First-principles data

At the r²SCAN+rVV10 level, a surface O atom (bonded to 3 Zr, and to Ga of the adsorbate; 0.6 Å below the adsorbate-free surface's top heavy atom) beside intact adsorbed GaMe3 on bare m-ZrO$_{2}$($\bar{1}$11) surface (0.75 nm⁻² coverage) shows an O-Zr bond length (min) of 2.19 Å, a largest bond length d(O–Zr) of 2.30 Å and a surface–adsorbate O–Ga bond length of 2.01 Å.
At the r²SCAN on HSE06 geometries level, a zirconium–hydrogen defect pair (Zr$_{\mathrm{Al}}$–H$_{\mathrm{i}}$) in 2H-aluminum nitride (charge +1, spin 1/2, about Cs symmetry, nucleus: N with 4 Al at 1.90 to 1.92 Å and 1 H at 2.04 Å, 2.04 Å from the atom with the most spin, mean of 2 alike) (remark: this charge is never the stable one; in a test radical the isotropic part was over 25% off the all-electron value) shows an isotropic ¹⁴N hfcc of 15.5 MHz and an axial part b of the ¹⁴N hyperfine interaction (A∥ = a$_{iso}$ + 2b) of 4.80 MHz.
According to transition-state theory on rev-vdW-DF2//r²SCAN+rVV10, the etch step *SbH + HF(g) → F (on 1 Ga) + *SbH-H (HF splitting its H-F bond; once the site has reacted with 1 HF) on bare GaSb(110) (1.58 nm² cell) (remark: not checked against measurements) has a log10 of the reaction rate per free site in s⁻¹ from the gas phase at 1 Torr and 25 °C of -0.3, a log10 of the reaction rate per free site in s⁻¹ from the gas phase at 1 Torr and 250 °C of 1.0, a log10 of the reaction rate per free site in s⁻¹ from the gas phase at 1 Torr and 600 °C of 1.8, a base-10 logarithm of the first-order rate constant in s⁻¹ for reaction of the adsorbed reactant at 25 °C of -0.1, a base-10 logarithm of the first-order rate constant in s⁻¹ for reaction of the adsorbed reactant at 250 °C of 5.6 and a base-10 logarithm of the first-order rate constant in s⁻¹ for reaction of the adsorbed reactant at 600 °C of 8.7.
At the RPBE level, indium(III) arsenide in No. 216 (relaxed (111)[11$\bar{2}$] shear, constant hydrostatic P = 4 GPa, stress and strain measured from the pressurized state) shows a shear component of the Cauchy stress at an imposed shear strain of 1.4% of 0.26 GPa, a shear component of the Cauchy stress at an imposed shear strain of 3.5% of 0.64 GPa, a shear component of the Cauchy stress at an imposed shear strain of 7% of 1.19 GPa, a shear component of the Cauchy stress at an imposed shear strain of 10.5% of 1.64 GPa, a shear component of the Cauchy stress at an imposed shear strain of 14% of 2.01 GPa and a shear component of the Cauchy stress at an imposed shear strain of 17.5% of 2.30 GPa.
According to ωB97X-D3(BJ), the transition state (TS) of the gas-phase silylation Ti(CH$_{3}$CH(CH$_{3}$)O)4 + SiH$_{4}$ → Ti(CH$_{3}$CH(CH$_{3}$)O)3(SiH$_{3}$) + CH$_{3}$CH(CH$_{3}$)OH (reaction path with 2S+1 = 1) has a d(Ti–O) of the breaking bond of 2.01 Å, a Ti-O Mayer bond order (breaking bond) of 0.52, a d(H–Si) of the breaking bond of 1.94 Å, a H-Si Mayer bond order (breaking bond) of 0.39, a bond-forming Ti···Si distance of 3.01 Å and a Ti–Si Mayer bond order (forming bond) of 0.39.
According to DFT (r2SCAN), W substituting for Co at the coincidence interface of Si-terminated CoSi2(111) with N-terminated WC-type TaN(0001) (one solute atom per 0.86 nm², matched at 7:12 surface cells, rotated by 10.9°, TaN strained by -2.2% and -2.2%) (remark: not checked against measurements; an idealized interface, with no sites tried inside the TaN; a lower structure may exist; the clean interface may be only metastable; the conductor would break within itself first; the fracture surfaces are metastable) has a free-surface segregation energy from its most stable form, off the lattice sites beside an empty Co site, in bulk CoSi2 (negative if bound) (solute on the CoSi2 fracture surface) of -0.83 eV.
According to optB88-vdW//rev-vdW-DF2, CHCCHCHCHC/NiSi(010) (Ni/Si-terminated, axis convention b < a < c) (remark: the same calculation in rev-vdW-DF2 missed its lab check; the surface itself rearranges) has a formation energy ΔE$_{f}$ with respect to gaseous CH$_{4}$ and H$_{2}$ of 6.01 eV.
According to ωB97M-V/SMD//B3LYP-D4, the aqueous cleavage of the Si-O bond of Si(C(CH3)3)(CH3)2-OSiH3 (a cluster model of a silylated oxide or low-k film) by OH⁻ (3 added explicit waters, c(etchant) = 1 mol/L, along the associative path) (remark: this method missed its lab check) has a gas-phase electronic component of the free-energy barrier at 25 °C of -51.5 kJ/mol, an implicit solvation contribution to the free energy barrier at 25 °C of 58.5 kJ/mol, a zero-point vibrational energy (ZPVE) contribution to the Gibbs energy of activation at 25 °C of 18.7 kJ/mol, a thermal enthalpy correction to ΔG‡ (excluding ZPE) at 25 °C of -4.7 kJ/mol and an entropic barrier −TΔS‡ at 25 °C of 65.4 kJ/mol.
At the DFT (r2SCAN) level, a single S atom inserted into amorphous Ti$_{35}$Al$_{15}$N$_{50}$ (in one cell, at the highest saddle of the easiest endless path, with nearby atoms Ti 2.33, Ti 2.41, Ti 2.43, Ti 2.60, N 2.61, N 2.66, Ti 2.96 Å away, without zero-point energy) (remark: not checked against measurements; the glass itself settled at a saddle, which makes this unsure; for H in metallic glasses such barriers are mostly above the measured ones; a learned potential made the glass) shows a per-atom activation energy of the permeation coefficient with spin-triplet S$_{2}$ gas as the reference of 1.68 eV.
At the HSE06+D3(BJ) level, an O-Hf3 dangling bond near the amorphous-HfO$_{2}$/monolayer-MoS$_{2}$ heterointerface (1.4 Å into the amorphous HfO2 from interface 2, total charge 0, reaction: O-H → bare O + H on a nearby anion) (remark: one path at one site in one model; not checked against measurements) shows an E$_{a}$ (forward) of 0.27 eV, a reverse energy barrier of 0.40 eV and an energy difference between final and initial states, E$_{f}$ − E$_{i}$ of -0.13 eV.
According to PBEsol ΔSCF on r²SCAN+rVV10 geometries, an I atom (bonded to Si, and to Si of the surface) of intact adsorbed SiH2I2 on (100)-oriented Si$_{0.5}$Ge$_{0.5}$ with a bare surface (tilted dimers, p(2×2) superstructure) (0.82 nm⁻² coverage) (remark: not checked against measurements; one random arrangement of the alloy; at best metastable, as a reacted form is lower) has an I 3d5/2 core-electron binding energy shift (ΔCEBE) relative to I bound to Si in an isolated SiH$_{2}$I$_{2}$ molecule of -0.91 eV.
According to PBEsol ΔSCF on r²SCAN+rVV10 geometries, a surface Al atom (bonded to 7 Al, and to C of the adsorbate; 0.3 Å above the adsorbate-free surface's top heavy atom) beside the adsorbed product of the step RuCp2 → Ru(C5H5)* + C5H5* on bare Al(111) (coverage 0.91 per nm²) (remark: its lab check passed, but had no case like this; the product may have lower forms) has an Al 2p3/2 core-level binding energy relative to E$_{F}$ (calibrated against one experimental peak) of 73.02 eV and an Al 2p3/2 BE shift from the substrate signal of 0.38 eV.